Calculated properties

compound; symmetry; system; theory; remark; result
Y2ZrScP2; Immm; +0.8% biaxial strain in the (001) plane; HSE06; -; "D(E) averaged from about 0.2 eV below to about 0.2 eV above EF 0.827 states/eV per atom; strain energy per atom 1.344 meV atom⁻¹; average in-plane stress (σxx + σyy)/2 (tensile > 0) 1.276 GPa"
Ag₂AuIn; P4/mmm; keeping the AuInSn₂ lattice; LDA; -; D(E) averaged from about 0.2 eV below to about 0.2 eV above EF 0.390 states/eV per atom
ScNi2Al; P4/mmm; -; HSE06; -; "D(E) averaged from about 0.2 eV below to about 0.2 eV above EF 0.405 states/eV per atom; ⟨vF⟩ 6.505 10⁵ m/s"
S₂Sc₃; R-3m; -; LAK; -; D(E) averaged from about 0.2 eV below to about 0.2 eV above EF 0.775 states/eV per atom
Cu₂NiO₂; R-3m; -; HSE06; doubtful: it relaxed to a cell whose proportions differ from the given one's by over 8%; "D(E) averaged from about 0.2 eV below to about 0.2 eV above EF 0.209 states/eV per atom; degree of spin polarisation around EF 77.56 %; highest spin moment of any atom 1.681 Bohr magnetons"
AgPt; Pm-3m; -; r2SCAN+SOC; -; D(E) averaged from about 0.2 eV below to about 0.2 eV above EF 0.956 states/eV per atom
B₂Co₂La; I4/mmm; -2% equibiaxial strain in (001); r2SCAN; -; "D(E) averaged from about 0.2 eV below to about 0.2 eV above EF 0.442 states/eV per atom; direction-averaged ωp 3.939 eV; intraband plasma frequency ωp (E ∥ ab) 3.719 eV; c-axis Drude plasma frequency 4.347 eV; mean ρ0 × λ over crystal directions 13.73 10⁻¹⁶ Ω m²; in-plane ρ0 × λ (⊥ c) 15.12 10⁻¹⁶ Ω m²"
PtV₆Zn; Pm-3; -; PBEsol; -; "D(E) averaged from about 0.2 eV below to about 0.2 eV above EF 1.349 states/eV per atom; GH 99.82 GPa; E_VRH 258.7 GPa; stiffness matrix element C11 387.8 GPa; stiffness matrix element C12 123.0 GPa; stiffness matrix element C44 82.54 GPa"
Ti4IrPt; P4/mmm; -; LDA (VWN); -; D(E) averaged from about 0.2 eV below to about 0.2 eV above EF 0.559 states/eV per atom
V6IrAl; Pm-3; -; MS-B86bl; -; D(E) averaged from about 0.2 eV below to about 0.2 eV above EF 0.881 states/eV per atom
AgCuInSc; F-43m; ε_biax = +2% in the (001) plane, all other strains zero; HSE06; -; "D(E) averaged from about 0.2 eV below to about 0.2 eV above EF 0.312 states/eV per atom; ⟨vF⟩ 7.234 10⁵ m/s; strain energy per atom 8.454 meV atom⁻¹; average in-plane stress (σxx + σyy)/2 (tensile > 0) 3.498 GPa"
CuZn₂; P4/nmm; -; HISS; -; D(E) averaged from about 0.2 eV below to about 0.2 eV above EF 0.166 states/eV per atom
CaCo2O6; P-31m; +1.5% uniaxial strain along [11-20]; r2SCAN+rVV10; doubtful: the cells may differ in a second way, such as a distortion that only some of them made, so their differences needn't come from the stated change; D(E) averaged from about 0.2 eV below to about 0.2 eV above EF 0.483 states/eV per atom
AgGe₃Sr; I4mm; -; PBEsol; -; "D(E) averaged from about 0.2 eV below to about 0.2 eV above EF 0.280 states/eV per atom; stiffness matrix element C11 70.63 GPa; stiffness matrix element C12 76.55 GPa; stiffness matrix element C13 51.72 GPa; stiffness matrix element C33 98.14 GPa; stiffness matrix element C44 34.59 GPa"
Ca2AuCuP2; P-6m2; -0.5% biaxial strain in the (10-10) plane; PBEsol; -; "D(E) averaged from about 0.2 eV below to about 0.2 eV above EF 0.223 states/eV per atom; strain energy per atom 0.398 meV atom⁻¹; average in-plane stress (σxx + σyy)/2 (tensile > 0) -0.716 GPa"
α-PtTi; -; ε_biax = +2% in the (001) plane, all other strains zero; SCAN+rVV10; -; "D(E) averaged from about 0.2 eV below to about 0.2 eV above EF 0.830 states/eV per atom; ⟨vF⟩ 3.564 10⁵ m/s; strain energy per atom 19.83 meV atom⁻¹; average in-plane stress (σxx + σyy)/2 (tensile > 0) 9.670 GPa"